Compound	Symmetry	Case	Functional	Remark	E − E(R3 order, 50% unlike pairs) [meV per atom]
ordered In0.5Al1.5O3	R32, no. 155	R3 chemical order, 38% hetero-pairs	r2SCAN+rVV10	doubtful: it includes the strain energy of another functional's geometry	4.725
In3AlO6	R-3	R3 order with 12% unlike pairs	PBEsol	-	22.35
Ga3O6Sc	R3, no. 146	R3 chemical order, 39% hetero-pairs	MACE-MPA-0+D3(BJ) (machine-learned potential)	-	0.866